{"compound": "Be3Cu", "space_group": "No. 12", "method": "DFT-PBE", "density of states within about 0.2 eV of the Fermi level [states/eV per atom]": 0.156}
{"compound": "InAlPSb", "space_group": "R3m", "method": "RPBE+D3", "density of states within about 0.2 eV of the Fermi level [states/eV per atom]": 0.063}
{"compound": "Mo3Fe3SnGe", "space_group": "No. 6", "method": "DFT-PBEsol", "density of states within about 0.2 eV of the Fermi level [states/eV per atom]": 0.682, "spin polarisation near the Fermi level [%]": -12.58, "largest spin moment on one atom [μB]": 2.257}
{"compound": "C2Si3", "space_group": "No. 8", "system": "-2.4% uniaxial deformation along [100]", "method": "DFT-PBEsol", "density of states within about 0.2 eV of the Fermi level [states/eV per atom]": 0.125, "energy relative to the unstrained cell [meV/atom]": 6.245, "uniaxial stress, positive in tension [GPa]": -7.146}
{"compound": "PbCdTe2", "space_group": "Cm", "method": "DFT (LDA)", "remark": "doubtful", "density of states within about 0.2 eV of the Fermi level [states/eV per atom]": 0.230}
{"compound": "TaMo2CN2", "space_group": "Amm2", "method": "DFT-PBEsol", "density of states within about 0.2 eV of the Fermi level [states/eV per atom]": 0.370}
{"compound": "RuCoB2", "space_group": "P21/m", "system": "on the lattice of FeCoB2", "method": "DFT (LDA)", "density of states within about 0.2 eV of the Fermi level [states/eV per atom]": 0.714}
{"compound": "MnP-type NiGe", "system": "-2.25% uniaxial deformation along [100], cell otherwise fixed", "method": "DFT-PBE", "density of states within about 0.2 eV of the Fermi level [states/eV per atom]": 0.323, "energy relative to the unstrained cell [meV/atom]": 5.609, "uniaxial stress, positive in tension [GPa]": -5.436}